formula, case, theory, remark, favored charge state with the Fermi energy at the 4H-SiC VBM [e], thermodynamically stable charge state with the Fermi level at the 4H-SiC CBM [e]
N substituting for the Si of a Si dangling bond with three C back-bonds near the interface of SiO2 on 4H-SiC(11-20), "depth 0.8 Å in 4H-SiC, interface 2", r2SCAN, one site in one model; shallow levels aren't counted, 1, 0.00